First-principles data

formula	space group	theory	formation enthalpy [eV/atom]
Ba2TcO4	No. 139	HSE06 hybrid DFT	-2.41